Computed values

compound	space group	theory	remark	result	experiment
Mn4 Nb1 V1	P1	DFT-r2SCAN	the magnetic order is undecided	largest atomic magnetic moment 3.06 μ_B; magnetic polarization J 0.13 T; magnitude of the spin polarization at the Fermi level 34 %	-
Co9 Cu3 O16	P-4m2	r2SCAN+U	-	atomic volume 9.3 Å3/atom	-
B2 C5 Li1 N1	Amm2	DFT-r2SCAN	-	bulk elastic modulus 132 GPa	-
N5 Pr1 W1 Zn3	Pna21	DFT-r2SCAN	-	formation energy per atom -0.58 eV/atom	-
titanium dioxide	Pnma	DFT-r2SCAN	-	mass density 2.70 g/cc; E_hull (compound itself excluded from the hull) 67 meV per atom; cohesive energy 6.71 eV/atom	TiO2 (phase not stated): cohesive energy 1913 kJ/mol (atomisation enthalpy at 298 K); TiO2 (rutile, P42/mnm): density 4.17 g/cm³ (given as specific gravity)
Fe6 Ge1 O8	R-3	r2SCAN+U	-	modulus of elasticity in shear 68 GPa; elastic modulus (E) 177 GPa	-
Mg5Se3	R-3m	r2SCAN+rVV10	-	formation energy per atom -0.97 eV/atom	-
Al4 Cu1 Ni3	P4/mmm	the RPA on formation and cohesion (on r2SCAN's orbitals)	-	RPA formation energy -0.52 eV/atom; E_coh (RPA) 4.14 eV/atom	-
Cr1 Pd1 Se3	P21/m	r2SCAN+rVV10	-	atomic volume 19.7 Å3/atom	-
In1 Sn1 V6	Pmma	DFT-r2SCAN	-	formation energy per atom -0.08 eV/atom	-
VO	Pmmn	r2SCAN+U	-	magnetic polarization J 0.00 T; energy change from FM to the most stable non-FM ordering -329 meV per magnetic atom	-
Mo2 O7 Sn1	P21/c	r2SCAN+rVV10	-	net magnetization 0.02 Bohr magnetons per atom	-